First-principles data

| Compound | Symmetry | Case | Functional | Remark | ΔE_f [eV atom⁻¹] | observed |
|---|---|---|---|---|---|---|
| HfTiSe2Te2 | Pm | - | r2SCAN+D3(BJ) | - | -1.16 | - |
| ordered InSe0.5S0.5 | P3m1 | two-dimensional (2D) nanosheet, 1-layer slab | PBE+D3(BJ) | - | -0.46 | - |
| BaIr2P2 | I4/mmm | - | rSCAN | doubtful: it includes the strain energy of another functional's geometry | -0.93 | - |
| Li2PtF6 | P4_2/mnm | - | DFT (LDA) | - | -2.43 | - |
| BN | Fmm2 | - | rev-vdW-DF2 | - | -1.35 | BN (hexagonal, P63/mmc): formation enthalpy = -252.5 kJ/mol (298 K) |
| Ti4NbN5 | Immm | - | PW91 | doubtful: it includes the strain energy of another functional's geometry | -1.85 | - |
| BaNb2O6 | P-31m | - | DFT-PBEsol | - | -3.11 | - |
| SnSi3Ge3C | Cm | - | DFT-PBEsol | - | 0.34 | - |
| RbAuBr3 | C2/m | - | PW91 | doubtful: it includes the strain energy of another functional's geometry | -0.95 | - |
| ordered MgSi0.75Ge0.25N2 | P1 | - | PET-MAD-S 1.6 (machine-learned potential) | - | -1.23 | - |
| geikielite (MgTiO3) | - | - | DFT (LDA) | - | -3.24 | formation enthalpy = -1572.6 kJ/mol (298.15 K, solution calorimetry) |
| Ru2Pt5Ge2Si2 | P3m1 | - | DFT-PBEsol | - | -0.32 | - |
| ordered Hf0.75Zr0.25Ge0.5Si1.5 | C2 | - | PET-OMat-S (machine-learned potential) | - | -0.48 | - |
| Ca2Ni6P5 | I4/mmm | - | PW91 | doubtful: it includes the strain energy of another functional's geometry | -0.78 | - |
| Mg2ZnO3 | Immm | - | DFT (LDA) | doubtful: it includes the strain energy of another functional's geometry | -2.41 | - |
| ZnSiBi2 | R3m | - | PBE+D4 | doubtful: it includes the strain energy of another functional's geometry | 0.33 | - |
| ordered Hf0.5Zr0.5SeTe | P2/m | - | DFT (LDA) | doubtful: it includes the strain energy of another functional's geometry | -1.06 | - |
| TiGeO4 | Cmmm | - | PW91 | doubtful: it includes the strain energy of another functional's geometry | -2.40 | - |
| Na6AuAgO4 | Cmmm | - | WC | doubtful: it includes the strain energy of another functional's geometry | -1.10 | - |
| ordered PdGe0.5Si0.5 | Pmn2_1 | - | PET-OMAD-S (machine-learned potential) | - | -0.57 | - |
| ordered GaP0.5As0.5 | P3m1 | - | revPBE | - | -0.37 | - |
| Ba2HfO4 | I4/mmm | - | DFT-PBE | - | -3.15 | - |
| Ge2SiN4 | R3m | - | PET-MAD-S 1.6 (machine-learned potential) | - | -0.39 | - |
| CoMnAs2 | Pmn2_1 | - | DFT (LDA) | doubtful: it includes the strain energy of another functional's geometry | -0.23 | - |